Calculated properties

Crystal	Symmetry	Method	Result
B4MoTi2	Imm2, No. 44	r²SCAN	density 5.86 g/cm³; energy above competing phases 12 meV/atom; cohesive energy 6.64 eV/atom; states at Fermi level 0.10 per eV per atom
LiCu2P	Cmcm	r²SCAN	energy of formation -0.32 eV per atom